Simulation summary

(100)-oriented Pd2Te2SeS surface (P21), film 6.1 angstroms in thickness | DFT-PBEsol | theoretical E_gap 0.50 eV
(010)-oriented CdHg2SeTe2 surface (Cmc21), film 3.9 angstroms in thickness | HSE12s | theoretical E_gap 1.88 eV
MgAg2Cu (I-4m2), (100) surface, 7.9 Å film | v2-sregTM | theoretical E_gap 0.00 eV
(11-20)-oriented CuAlF6 surface (R-3), film 4.8 angstroms in thickness | DFT-HSE06 | theoretical E_gap 2.45 eV
ZrVS2Se2 (P2/m) | r²SCAN+D3(BJ) | theoretical E_gap 0.00 eV
SrPdAuAs2, (100) film, roughly 9 angstroms thick, using the ordered phase's crystallographic axes | HISS+SOC | theoretical E_gap 0.00 eV
RbNbO3 (R3m) | CAM-B3LYP | theoretical E_gap 7.41 eV
(110)-oriented MoMnAs surface (F-43m), film 7.9 angstroms in thickness | PBEsol+DMFT | theoretical E_gap 0.00 eV